At the rev-vdW-DF2 level, the band of the antisymmetric deformation of CH3 bonded to Mo (2 modes per cell) at the reacting site after the step O-MoCl4* + AlMe3 → O-MoMeCl3* + AlMe2Cl (earlier: MoCl5 binds at O-H and loses Cl as HCl) on α-cristobalite SiO2(101) with 4.9 single silanols per nm² (1.6 nm² cell) (remark: not checked against measurements; the product may have lower forms) shows an IR intensity per cell from the dynamic dipole normal to the surface of 3.8 km/mol.

At the r2SCAN+rVV10 level, the band of the rock of CH3 bonded to N (the 2nd highest in wavenumber of 3 such; one mode per cell) at the reacting site before the step SiMe3* → SiMe2* + Me* (earlier: SiMe3(NMe2) dissociates at its bond to NMe2) on clean Ru(0001) surface (cell covering 1.0 square nanometres) (remark: not checked against measurements) shows an IR intensity per cell from the dynamic dipole normal to the surface of 0.0 km/mol.

According to rev-vdW-DF2, the band of the antisymmetric deformation of CH3 bonded to C (the higher in wavenumber of 2 such; 3 modes per cell) at the reacting site after the step ZnEt2 → ZnEt* + Et* on clean Rh(111) surface (cell covering 1.0 square nanometres) (remark: not checked against measurements; the product may have lower forms) has an IR intensity per cell from the dynamic dipole normal to the surface of 0.4 km/mol.

At the rev-vdW-DF2 level, the band of the free N-H stretch of hydrogen-bonded NH2 bonded to Hf and Si (the lower in wavenumber of 2 such; one mode per cell) at the reacting site before the step N-H* + N-Hf(NH2)3* → (N)2Hf(NH2)2* + NH3 (earlier: HfCl4 binds at N-H and loses Cl as HCl, then NH3 replaces the grafted group's Cl with NH2, releasing HCl (three times)) on β-Si3N4(0001) with 6.0 NH2 and 6.0 NH per nm² (1.5 nm² cell) (remark: not checked against measurements) shows an IR intensity per cell from the dynamic dipole normal to the surface of 2.5 km/mol.

At the rev-vdW-DF2 level, the band of the bend of OH bonded to Hf (one mode per cell) at the reacting site before the step O-H* + MoO2Cl2 → O-MoO2Cl* + HCl on amorphous HfO₂ surface with 6.7 OH groups per nm² (cell covering 1.2 square nanometres) (remark: not checked against measurements; one small patch, and a learned potential made the glass) shows an IR intensity per cell from the dynamic dipole normal to the surface of 9.8 km/mol.

According to r2SCAN+rVV10, the band of the Si-H stretch of SiH bonded to three Si (2 modes per cell) beside the reacting site before the step AsH3(g) → AsH2* + H* (at two bonded surface atoms (bare Ge and bare Ge)) on otherwise H-terminated Si(110) (cell covering 1.3 square nanometres) (remark: not checked against measurements) has an IR intensity per cell from the dynamic dipole normal to the surface of 26 km/mol.

At the rev-vdW-DF2 level, the band of the symmetric C-H stretch of CH3 bonded to N (the lower in wavenumber of 2 such; one mode per cell) at the reacting site after the step Hf(NEtMe)4 → Hf(NEtMe)3* + NEtMe* on p(2×2) buckled-dimer reconstruction of clean Ge(100) (cell covering 1.3 square nanometres) (remark: not checked against measurements; the product may have lower forms) shows an IR intensity per cell from the dynamic dipole normal to the surface of 36 km/mol.

According to DFT (PBEsol), the band of the rock of CH3 bonded to Al (the lower in wavenumber of 2 such; 2 modes per cell) at the reacting site after the step O-H* + AlMe3 → O-AlMe2* + CH4 on amorphous InGaZnO₄ surface with 6.9 OH groups per nm² (cell covering 1.2 square nanometres) (remark: not checked against measurements; one small patch, and a learned potential made the glass; the product may have lower forms) has an IR intensity per cell from the dynamic dipole normal to the surface of 8.3 km/mol.